r2SCAN with independent particles and HSE06's gap, at 589 nm gives CsMoAsO6 [Ima2, No. 46] a birefringence at 589 nm, if that lies below the direct gap of 0.116 and a refractive index at 589 nm, if that lies below the direct gap of 2.29.